DFT results

Task: estimate the GGA-PBEsol result for CoNiCu(112̄0) surface (P3m1) (4.9 Å film).
Answer: work function 4.52 eV

Q: What does GGA-PBE give for W₂MoSi₆(001) surface (C2/m) (4.5 Å film)?
A: The mean distance to the nearest neighbour is 2.538 Å, the distance between the film's outermost nuclei is 3.514 Å and the shortest distance between two atoms is 2.519 Å.

Task: estimate the GGA-PBE result for CsCl-type caesium iodide(110) surface (Pm3̄m) (13.2 Å film).
Answer: ionization potential 4.95 eV
When CsI (Pm-3m) is measured, the ionisation energy is 6.45 eV (photoelectric threshold).

Task: estimate the GGA-PBE result for Pb₃S₂Se(110) surface (I4/mmm) (12.2 Å film).
Answer: ionization potential 4.49 eV

Task: estimate the HSE06@PBE result for a sheet of WSeTe (P-3m1) (1 layer).
Answer: theoretical band gap 1.93 eV

Task: estimate the optB86b-vdW result for tetragonal caesium superoxide(100) surface (6.7 Å film).
Answer: work function 3.85 eV

Q: What does rev-vdW-DF2 give for a sheet of CrGaS2Br2 (Pmm2) (1 layer)?
A: The ionization potential is 6.05 eV.

Task: estimate the GGA-PBE result for the (010) surface of Co2Si (Pnma) (7.4 Å film).
Answer: surface energy 2.32 J/m2

Task: estimate the r2SCAN+SOC result for the (100) surface of TiRuO4 (P-421m) (4.7 Å film).
Answer: work function 6.42 eV

Q: What does DFT-LDA give for a neutral missing Zr atom (site 1 of 3) in Hf₂Zr₃CN₄ (Cm) (30-atom cell)?
A: The density of states within about 0.4 eV of the Fermi level is 0.259 states/eV per atom.

Task: estimate the r²SCAN result for NbTaV2Se8 (P-1).
Answer: magnetic moment 0.33 μB/atom

Task: estimate the HSEsol result for alpha-germanium(II) telluride(112̄0) surface (22.9 Å film).
Answer: ionization potential 4.90 eV

Task: estimate the AM05 result for luzonite-type In₀.₂₅Ga₀.₇₅P (P4̄3m).
Answer: theoretical band gap 1.25 eV

Task: estimate the PET-OMAD-S (machine-learned potential) result for Cd₃SeTe₂(112̄0) surface (P3m1) (4.5 Å film).
Answer: surface energy 0.23 J/m2

Q: What does GGA-PBEsol give for SrCa₂F₆(100) surface (I4/mmm) (5.9 Å film)?
A: The theoretical band gap is 5.38 eV.

Q: What does GGA-PBEsol give for neutral Al on the Ti site (site 2 of 3) in Ti₄Nb₃Al₉ (P4/mmm) (32-atom cell, from the pure elements)?
A: The formation energy is 0.13 eV.